We ran HSE on PtCo₂Fe in P4/mmm, #123 and found that its lowest optical phonon at the zone centre (negative if imaginary) is 151.3 cm⁻¹.
When AlGa₆AsSb₆ in Imm2, #44 (uniaxial strain ε = -1% along [100]) is calculated with HSE, the lowest optical phonon at the zone centre (negative if imaginary) is 41.22 cm⁻¹.
We ran GGA-PBEsol on MoV₂O₈ in Cmm2, #35 (under uniaxial strain of +2% in the [100] direction, other dimensions fixed) and found that its lowest optical phonon at the zone centre (negative if imaginary) is -201.6 cm⁻¹.
When AsP in P3̄m1, #164 (at 4 GPa) is calculated with r2SCAN+D3(BJ), the lowest optical phonon at the zone centre (negative if imaginary) is 59.27 cm⁻¹.
When Zn₅CdTe₆ in R3m, #160 is calculated with GGA-PBEsol, the lowest optical phonon at the zone centre (negative if imaginary) is 23.01 cm⁻¹.
When Pd₅FeV₂ in I4/mmm, #139 is calculated with GGA-PBEsol, the lowest optical phonon at the zone centre (negative if imaginary) is 105.4 cm⁻¹.
We ran PET-OMat-S (machine-learned potential) on ZnCu₃W₂ in P4/mmm, #123 and found that its lowest optical phonon at the zone centre (negative if imaginary) is 74.35 cm⁻¹.
When beta-zinc molybdate is calculated with r²SCAN, the lowest optical phonon at the zone centre (negative if imaginary) is 90.77 cm⁻¹.
We ran rev-vdW-DF2 on AlPSiS in P3m1, #156 and found that its lowest optical phonon at the zone centre (negative if imaginary) is 92.38 cm⁻¹, its mean lattice thermal conductivity at 300 K is 37.37 W/(m K), its lattice thermal conductivity across the c axis at 300 K is 54.24 W/(m K), its lattice thermal conductivity along the c axis at 300 K is 3.630 W/(m K) and its mean lattice thermal conductivity at 300 K with a single isotope of each element is 38.04 W/(m K).
We ran HSE on NaK₂AsBr₂Cl₄ in I4/mmm, #139 and found that its lowest optical phonon at the zone centre (negative if imaginary) is -60.05 cm⁻¹.
We ran SevenNet-0 (machine-learned potential) on RuLiF₆ in P312, #149 and found that its lowest optical phonon at the zone centre (negative if imaginary) is 90.08 cm⁻¹.
When ordered Mg₀.₂₅Zn₀.₇₅S in P4̄3m, #215 (cell parameters taken from Zn₃CdS₄) is calculated with r²SCAN (remark: doubtful: two programs disagree under PBEsol), the lowest optical phonon at the zone centre (negative if imaginary) is 93.42 cm⁻¹.